Calculations on MnFeCo2 [P2/m] with DFT (PBE) yield an enthalpy of formation of 0.06 eV atom⁻¹.
Calculations on TiMoN2 [P-3m1] with DFT (PBE) yield an enthalpy of formation of -0.99 eV atom⁻¹.